First-principles data

At the PBEsol (partly with r2SCAN force constants) + T-matrix and Boltzmann transport level, the point defect Sr_Ga in wurtzite gallium nitride (-1 charge state, 1 × 10²⁰ defects per cm³, excluding scattering by free carriers, isotropic average) (remark: the same calculation in r2SCAN missed its lab check on dopants that give free carriers; the defect's scattering is probably a little low; from a small supercell, whose images affect the defect strongly) shows a lattice thermal conductivity at 300 K (free paths limited by boundaries to 20 nm) of 15.9 W/(m K), a lattice thermal conductivity at 300 K (free paths limited by boundaries to 100 nm) of 34.2 W/(m K) and a lattice thermal conductivity at 300 K (free paths limited by boundaries to 1000 nm) of 58.3 W/(m K).

At the PBEsol (partly with r2SCAN force constants) + T-matrix and Boltzmann transport level, the point defect Pt_Al in α-alumina (R-3c) (charge state +1, free-carrier scattering neglected, directionally averaged) (remark: the same calculation in r2SCAN missed its lab check on dopants that give free carriers; the defect's scattering is probably a little low) shows a lattice thermal conductivity at 300 K (1e17 defects/cm³) of 36.4 W/(m K), a lattice thermal conductivity at 300 K (1e18 defects/cm³) of 36.1 W/(m K), a lattice thermal conductivity at 300 K (1e19 defects/cm³) of 33.8 W/(m K), a lattice thermal conductivity at 300 K (1e20 defects/cm³) of 24.1 W/(m K) and a lattice thermal conductivity at 300 K (1e21 defects/cm³) of 10.4 W/(m K).

According to HSE06 (partly with r2SCAN force constants) + T-matrix and Boltzmann transport, Be on C's site in 3C-SiC (F-43m) (neutral, 2 unpaired electrons) (remark: the same calculation in r2SCAN missed its lab check; leaves out scattering by the defect's spin or reorientation; may not be converged in the phonon mesh; from a small supercell, whose images affect the defect strongly) has a lattice thermal conductivity at 300 K (1e17 defects/cm³) of 537 W/(m K), a lattice thermal conductivity at 300 K (1e18 defects/cm³) of 504 W/(m K), a lattice thermal conductivity at 300 K (1e19 defects/cm³) of 368 W/(m K) and a lattice thermal conductivity at 300 K (1e20 defects/cm³) of 177 W/(m K).

According to PBEsol (partly with r2SCAN force constants) + T-matrix and Boltzmann transport, the point defect Sr_Mg in B1 magnesium oxide (charge-neutral) (remark: the same calculation in r2SCAN missed its lab check) has a lattice thermal conductivity at 300 K (1e17 defects/cm³) of 54.2 W/(m K), a lattice thermal conductivity at 300 K (1e18 defects/cm³) of 53.9 W/(m K), a lattice thermal conductivity at 300 K (1e19 defects/cm³) of 51.3 W/(m K), a lattice thermal conductivity at 300 K (1e20 defects/cm³) of 39.3 W/(m K) and a lattice thermal conductivity at 300 K (1e21 defects/cm³) of 18.7 W/(m K).